- reaction Ru(Me-amd)2(CO)2* → Ru(Me-amd)2(CO)* + CO* on Ru(0001) precovered with 12.6 Si per nm², 1.59 nm² cell, Me-amd: N,N'-dimethylacetamidinate: RPBE//rev-vdW-DF2 (remark: the layer has a lower arrangement that the search missed; the surface itself rearranges; the layer rearranges into a lower form than its reference; the search may have missed a lower arrangement of the layer; DFT didn't follow the whole path) transition-state energy referenced to the vapour-phase reactant 2.06 eV